Task: estimate the r²SCAN+U+rVV10 result for Br<sub>6</sub>RbW (C2/c).
Answer: valence-band effective DOS at 300 K 4.9e+19 cm⁻³, spacing between the uppermost valence band and the next one of like spin 0.19 eV and energy separation between the spin-up and spin-down valence-band maxima 0.44 eV

Task: estimate the HSE06 hybrid DFT result for Ca<sub>3</sub>N<sub>6</sub>Pa<sub>2</sub>Zr (C2/m).
Answer: calculated E<sub>g</sub> (with SOC) 0.00 eV

Task: estimate the r²SCAN+rVV10 result for PdNF (P-1).
Answer: ρλ figure of merit along the worst transport axis 128 ×10⁻¹⁶ Ω m²

Task: estimate the r²SCAN+U shifted to the HSE06 gap result for AcAsO<sub>6</sub>V (P312).
Answer: E<sub>onset</sub> (direct absorption, α = 1/μm) 3.25 eV, calculated optical absorption onset relative to E<sub>g</sub> 0.17 eV, E<sub>onset</sub> (direct absorption, α = 10/μm) 4.85 eV, direct optical absorption coefficient α at λ = 589 nm 0.00 per μm and ideal solar cell efficiency for a 0.5 μm thick absorber with direct absorption only 1.8 %

Q: What does r²SCAN+rVV10 give for BaPdScSe<sub>3</sub> (Pnma)?
A: The ρλ figure of merit along the worst transport axis is 739 ×10⁻¹⁶ Ω m².

Task: estimate the r2SCAN meta-GGA result for NbPd<sub>2</sub>Rh (P4/mmm).
Answer: Nb–Rh nearest-neighbor distance 2.72 Å and distance between nearest palladium atoms 2.72 Å

Q: What does r²SCAN+rVV10 give for C20H32Ag2N6O6P2 (P-1)?
A: The heat of formation is -0.24 eV atom⁻¹.

Q: What does r2SCAN meta-GGA give for V2Te3 (P21/m)?
A: The average net Bader charge per V atom is 1.14 e and the average net Bader charge per Te atom is -0.76 e.

Task: estimate the r2SCAN meta-GGA result for Pd3SbO8 (R-3m).
Answer: interband part of Im ε(ω) at a photon energy of 0.5 eV 13, interband part of Im ε(ω) at a photon energy of 0.75 eV 2.4, interband part of Im ε(ω) at a photon energy of 1 eV 0.52, interband part of Im ε(ω) at a photon energy of 1.25 eV 0.42, interband part of Im ε(ω) at a photon energy of 1.5 eV 0.12 and interband part of Im ε(ω) at a photon energy of 2 eV 0.91

Q: What does r2SCAN meta-GGA give for CuSe<sub>2</sub> (Pa-3)?
A: The B<sub>0</sub> is 72 GPa.

Q: What does r2SCAN meta-GGA give for Co<sub>3</sub>MnN (Pm-3m)?
A: The magnetic moment per atom is 1.69 μB/atom.

Task: estimate the GW (G0W0@r²SCAN) result for ordered Mg<sub>0.5</sub>Hg<sub>0.5</sub>Te (I-42d).
Answer: calculated direct gap E<sub>g</sub>^dir 1.92 eV, Z factor at the valence band edge 0.77, quasiparticle weight at the conduction band minimum 0.79, calculated E<sub>g</sub> (with SOC) 1.68 eV and calculated direct gap E<sub>g</sub>,dir with spin-orbit coupling included 1.68 eV